DFT results

[LDA on r2SCAN+rVV10 geometries] short-circuited Pt(111)/Hf₀.₅Zr₀.₅O₂(111)/Pt(111) capacitor with the film in the ferroelectric Pca2_1 phase, 6 cation planes thick, ordered alloy, fcc Pt strained to fit the film, abrupt single-domain model, polarization counted from cubic fluorite, with 1/2 O removed for each outermost cation at its top interface, at the top electrode (remark: the same calculation in r2SCAN+rVV10 missed its lab check; an electrode reconstructed; includes any change in the interface's bonding): Φ_n(P away from electrode) − Φ_n(P toward electrode) = -0.06 eV
[PBEsol on r2SCAN+rVV10 geometries] a shorted capacitor of polar (Pca21) Hf0.5Zr0.5O2 (001) between Ti-ended TiN(111) electrodes, 8 cation planes thick, ordered alloy, rock-salt TiN strained to fit the film, abrupt single-domain model, polarization counted from cubic fluorite, with 1 O removed for each outermost cation at its top interface, at the bottom electrode (remark: the same calculation in r2SCAN+rVV10 missed its lab check; a band edge is near the Fermi level in r2SCAN+rVV10, so carriers may spill into the film; electrons in the film probably pin an interface's barrier; includes any change in the interface's bonding): Φ_n(P away from electrode) − Φ_n(P toward electrode) = 0.36 eV